Calculated properties

DFT-HSE06 gives a neutral vacancy on the platinum sublattice in PtCs2SSe (No. 44) (35-atom cell, from the pure elements) (remark: doubtful: it includes the strain energy of another functional's geometry) an E_f of 3.6 eV.
DFT-HSE06 gives a neutral vacancy on the platinum sublattice in PtMn3N (No. 115) (40-atom cell) a net spin magnetisation per cell of 0.732 μB and a highest spin magnetic moment among all atomic sites of 3.574 μB.
DFT-r2SCAN predicts that a (010)-oriented surface of TaFeSr2O6 (No. 14) (5.6 Å film) (remark: not the ground state) has a total magnetic moment per atom of 0.5 Bohr magnetons per atom.
DFT-PBEsol gives a neutral tantalum-on-rhodium antisite (next to 12 Rh) in Rh7Ta (No. 225) (32-atom cell) a DOS within ~0.4 eV of EF of 1.005 states/eV per atom.
r²SCAN+D3(BJ)-ATM gives a neutral hydrogen interstitial in InSc3S (No. 221) (40-atom cell, from the pure elements) an E_f of 0.0 eV.
OFR2 gives a neutral magnesium-on-gallium antisite in GaPt2Mg (No. 194) (32-atom cell, from the pure elements) (remark: doubtful: it includes the strain energy of another functional's geometry) an E_f of 0.1 eV.
DFT (LDA) predicts that Co3IrGa4 (Pmmm) has a total magnetic moment per atom of 0.0 Bohr magnetons per atom.
DFT-PBEsol predicts that a (11-20)-oriented surface of Rb2O (rubidium monoxide) (No. 166) (6.3 Å film) (remark: doubtful: the cells may differ in a second way, such as a distortion that only some of them made, so their differences needn't come from the stated change) has an IP of 2.1 eV.
DFT-r2SCAN gives a neutral vacancy on the arsenic sublattice (next to 2 Al and 2 In) in AlIn3As2Sb2 (No. 25) (32-atom cell, from the pure elements) an E_f of 3.3 eV.
DFT-r2SCAN predicts that InAuSb (No. 156) has a V/N of 25 Å³/atom.
DFT-r2SCAN gives Mo6Nb2Ti (No. 2) a formation energy from the elements of -0.1 eV per atom.
PBEsol+DMFT gives Mn6GeSi (P4/mmm) a maximum long-time d-shell magnetic moment in the paramagnetic phase of 2.661 μB and an instantaneous d-shell moment (maximum over sites) of 3.075 μB.
vdW-DF-cx predicts that a neutral sulfur-on-molybdenum antisite (next to 5 S and 1 Se) in Mo3TiS7Se (No. 6) (24-atom cell, from the pure elements) (remark: doubtful: it includes the strain energy of another functional's geometry) has an E_f of 5.2 eV.
DFT-r2SCAN gives a neutral Pt-on-Ti antisite (15-fold site) in Ti5Pt3 (P63/mcm) (32-atom cell, Ti-rich) an E_f of 2.3 eV.
DFT-HSE06 gives the (100) surface of Ti2Bi (I4/mmm) (6.1 Å film) a computed VBM–CBM gap of 0.0 eV.
DFT-r2SCAN predicts that a neutral native sodium interstitial in IrNaRbF6 (No. 149) (27-atom cell, from the pure elements) (remark: doubtful) has an E_f of -3.1 eV.
r²SCAN+D3(BJ) predicts that β-arsenic tritelluride (No. 166) (remark: doubtful: the gap is so narrow that the bands may be inverted) has an electron effective mass m* of 0.06 m₀. Experiment gives As2Te3 (C2/m) an electron mass of 0.36 m_e (300 K).
DFT-PBEsol predicts that GaPd2Sc (No. 194) has a DOS within ~0.2 eV of EF of 0.629 states/eV per atom, a Voigt–Reuss–Hill shear modulus of 38.42 GPa, an E_Hill of 105.4 GPa, a C11 of 200.8 GPa, a C12 of 121.2 GPa and a C13 of 99.34 GPa.
DFT-PBEsol gives a neutral native calcium interstitial in CaTeO4 (calcium tellurate) (No. 88) (24-atom cell) a computed max. energy gap near EF of 1.710 eV and a computed E_gap (HOMO-LUMO) of 1.710 eV.
DFT-r2SCAN predicts that Al3Co3Ru3ZrHf2 (No. 44) has a Voigt–Reuss–Hill shear modulus of 115.4 GPa, an E_Hill of 290.2 GPa, a mixing enthalpy with respect to F-43m HfRuCoAl and F-43m ZrRuCoAl of 0.286 meV per atom, a Poisson's ratio (Hill) of 0.258, a longitudinal sound velocity vl (polycrystalline) of 6.029 km s⁻¹ and a transverse wave speed cT in a polycrystalline solid of 3.444 km s⁻¹.
SCAN+rVV10 gives germanium incorporated on the gallium sublattice in Ga2RuHf6 (No. 189) (1 in 6) (remark: doubtful: it includes the strain energy of another functional's geometry) a substitutional energy of -0.6 eV.
vdW-DF3-opt2 gives Sc3RhAl3Si2 (P-62m) a DOS within ~0.2 eV of EF of 0.346 states/eV per atom.
PET-OMat-S (machine-learned potential) predicts that gallium incorporated on the germanium sublattice in Au7K4Ge2 (No. 166) (1 in 4) has a substitutional energy of 0.0 eV.
DFT-PBEsol gives As substituting for P in La8SbP3Te4 (R-3m) (1 in 6) a substitutional energy of 0.1 eV.